DFT results

* adsorbate-free Cu (111) facet, N atom (bonded to 2 C and W, and to Cu of the surface; one of 2 alike) of intact adsorbed W(NtBu)2(NMe2)2, coverage 0.67 per nm²: r2SCAN+rVV10 nitrogen–carbon bond length 1.47 angstrom, nitrogen–tungsten bond length 2.06 angstrom, N–Cu bond length to the surface 2.10 angstrom, vertical position with respect to the top non-H surface atom prior to adsorption 2.3 angstrom
* clean (100)-oriented TiN surface, N atom (in C3H8N; bonded to 2 C, and to Ti of the surface) of the adsorbed product of the step Zr(NEtMe)4 → Zr(NEtMe)3* + NEtMe*, coverage 0.86 per nm²: r2SCAN+rVV10 (remark: the product may have lower forms) nitrogen–carbon bond length 1.44 angstrom, N–Ti bond length to the surface 1.98 angstrom, vertical position with respect to the top non-H surface atom prior to adsorption 2.1 angstrom
* bare Ge(100) p(2×2) surface with tilted dimers, N atom (bonded to 2 C and Si) of intact adsorbed SiH(NMe2)3, coverage 0.78 per nm²: r2SCAN+rVV10 nitrogen–carbon bond length 1.45 angstrom, nitrogen–silicon bond length 1.70 angstrom, vertical position with respect to the top non-H surface atom prior to adsorption 3.7 angstrom
* clean (110)-oriented InP surface, N atom (bonded to 2 C and Hf, and to In of the surface; one of 2 alike) of intact adsorbed Hf(NMe2)4, coverage 0.68 per nm²: r2SCAN+rVV10 nitrogen–carbon bond length 1.47 angstrom, nitrogen–hafnium bond length 2.17 angstrom, N–In bond length to the surface 2.29 angstrom, vertical position with respect to the top non-H surface atom prior to adsorption 1.7 angstrom